Simulation summary

Formula; Space group; Case; Functional; Result
MoWS4; Pc, monoclinic; sheet, 1 monolayer; HSE06+D3; valence band maximum below the vacuum level 6.22 eV
platinum trifluoride; P321, trigonal; -; PET-MAD-S 1.6 (machine-learned potential); atomic volume 15.6 Å^3/atom